Calculated properties

| crystal | functional | remark | result |
|---|---|---|---|
| Fm-3m Ir(110) on P-6m2 ZrTe(11-20), fit 3 | r²SCAN+rVV10 | - | W_sep 3.79 J/m^2; shortest interfacial contact distance 2.53 Å; contact potential difference 1.54 eV |
| Ta (100)/monoclinic HfO2 (11-1) | r²SCAN+rVV10 with HSE06 band edges | this method failed a lab check: a barrier's change between two metals on one substrate | n-type SBH 1.35 eV; p-type SBH 4.32 eV |
| SrS (100)/AgInS2 (110) interface | r²SCAN+rVV10 with HSE06 band edges | - | valence-band edge of SrS above that of AgInS2 -0.344 eV; conduction-band edge of SrS above that of AgInS2 1.62 eV |
| In0.125Ga0.875As0.6875P0.3125/In0.5Al0.3125Ga0.1875P, pseudomorphic on GaAs(001) | HSE06 with spin–orbit coupling | - | conduction-band edge of In0.5Al0.3125Ga0.1875P above that of In0.125Ga0.875As0.6875P0.3125 0.200 eV; valence-band edge of In0.125Ga0.875As0.6875P0.3125 above that of In0.5Al0.3125Ga0.1875P 0.559 eV; calculated band gap Eg of In0.125Ga0.875As0.6875P0.3125 1.44 eV; calculated band gap Eg of In0.5Al0.3125Ga0.1875P 2.20 eV |